Computed values

When the Cs2CdSe3(21-1) surface (space group #9) is calculated with r2SCAN+rVV10, the surface energy γ is 0.3 J/m2.
When the LiZn2ScS4(0001) surface (space group #156) is calculated with r2SCAN+rVV10 (remark: may be polar), the surface energy γ is 1.3 J/m2.
When the tetragonal zirconia(102) surface is calculated with r2SCAN meta-GGA, the surface energy γ is 1.2 J/m2. In the lab, ZrO2 (tetragonal, P42/nmc) shows a mean surface energy of 0.9 J/m² (nanostructure, surface enthalpy, nanocrystalline samples, area from XRD crystallite size, oxide melt solution calorimetry).
We ran r2SCAN meta-GGA on the Ti2NbV(105) surface (space group #44) and found that its surface energy γ is 2.1 J/m2.
We ran r2SCAN meta-GGA on the germanium(110) surface (space group #88) and found that its surface energy γ is 0.8 J/m2. As measured, Ge (Fd-3m) has a surface energy of 1.06 J/m² ({111} implied).
We ran r2SCAN meta-GGA on the (001) surface of CuAuGa2Al2 (space group P4mm) and found that its surface energy γ is 1.2 J/m2.
When the (11-20) surface of BiSbS3 (space group R3m) is calculated with r2SCAN+rVV10, the surface energy γ is 0.5 J/m2.
When the Ca3Si4(0001) surface (space group #176) is calculated with r2SCAN meta-GGA (remark: may be polar), the surface energy γ is 0.9 J/m2.
We ran DFT (PBEsol) on the (103) surface of Fe5SiB2 (space group I4/mcm) and found that its surface energy γ is 2.9 J/m2.
When the zirconium tetrafluoride(021) surface (space group #63) is calculated with r2SCAN+rVV10 (remark: perhaps lowered by a distortion), the surface energy γ is 0.3 J/m2.
We ran r2SCAN+rVV10 on the Fe7Ge(130) surface (space group #12) and found that its surface energy γ is 2.7 J/m2.
We ran r2SCAN meta-GGA on the KLaVWO6(10-10) surface (space group #148) and found that its surface energy γ is 1.3 J/m2.
When the MgIBr(01-13) surface (space group #156) is calculated with r2SCAN+rVV10, the surface energy γ is 0.2 J/m2.
We ran r2SCAN meta-GGA on the (10-14) surface of LaAgFe2O6 (space group R32) and found that its surface energy γ is 0.9 J/m2.
We ran r2SCAN meta-GGA on the (101) surface of WCoB (space group Pnma) (no spin) and found that its surface energy γ is 4.0 J/m2.
When the NaBaTaReO6(100) surface (space group #216) is calculated with DFT (PBEsol), the surface energy γ is 1.2 J/m2.
When the Sc3B4C(01-15) surface (space group #166) is calculated with r2SCAN meta-GGA, the surface energy γ is 2.2 J/m2.
We ran r2SCAN meta-GGA on the (11-20) surface of MgScAlO4 (space group R3m) and found that its surface energy γ is 1.4 J/m2.
When the (10-10) surface of ZrN (space group P63/mmc) is calculated with r2SCAN meta-GGA, the surface energy γ is 2.2 J/m2.
We ran r2SCAN meta-GGA on the gadolinium hafnate(111) surface (space group #227) (remark: may be polar) and found that its surface energy γ is 1.6 J/m2.
When the rhombohedral indium oxide(0001) surface is calculated with r2SCAN meta-GGA, the surface energy γ is 1.4 J/m2.
When the calcium metaborate(100) surface (space group #4) (different surface termination) is calculated with r2SCAN meta-GGA, the surface energy γ is 0.8 J/m2.
When the Sc5Co4Pd6Al4Sb(110) surface (space group #82) is calculated with r2SCAN meta-GGA, the surface energy γ is 1.6 J/m2.
We ran r2SCAN meta-GGA on the (20-21) surface of MoN (space group P3m1) and found that its surface energy γ is 2.2 J/m2.
We ran DFT (PBEsol) on the (310) surface of Nb8Mn12Be3Zn (space group P2/m) (no spin) and found that its surface energy γ is 3.1 J/m2.
We ran r2SCAN+D4 on the tellurium disulfide(012) surface (space group #13) and found that its surface energy γ is 0.2 J/m2.
We ran r2SCAN meta-GGA on the Ag2CdGeS4(120) surface (space group #31) (remark: perhaps lowered by a distortion) and found that its surface energy γ is 0.2 J/m2.
When the V4Pd(310) surface (space group #87) is calculated with r2SCAN+rVV10, the surface energy γ is 2.9 J/m2.
When the vanadium nitride(10-10) surface (space group #194) is calculated with r2SCAN meta-GGA, the surface energy γ is 2.8 J/m2.
We ran r2SCAN meta-GGA on the NbV5Au2(112) surface (space group #115) and found that its surface energy γ is 2.2 J/m2.
When the Mg3MoN4(120) surface (space group #31) is calculated with r2SCAN meta-GGA, the surface energy γ is 1.3 J/m2.
When the Cs2SbBrCl5(111) surface (space group #141) is calculated with r2SCAN meta-GGA, the surface energy γ is 0.1 J/m2.